First-principles data

La3Rh2Sn4 (C2/m, No. 12) | r²SCAN | shortest Rh–Sn bond length 2.64 Å | shortest La–Rh bond length 3.09 Å | shortest La–Sn bond length 3.31 Å
FeSe2F2 (Cmmm, No. 65) | r²SCAN+rVV10 | density of states at the Fermi level 0.46 per eV per atom
Mg2Zr3Rh3 (P63/mcm) | r²SCAN | density of states at the Fermi level 0.75 per eV per atom
Na3Bi(BO3)(PO4) (P2_1/m, No. 11) | r²SCAN | magnitude of e²qQ/h at the B site 2.99 MHz | highest-frequency B NQR line 1.54 MHz | principal EFG component Vzz at the P site -1.74 ×10²¹ V/m² | P-site field-gradient asymmetry parameter 0.38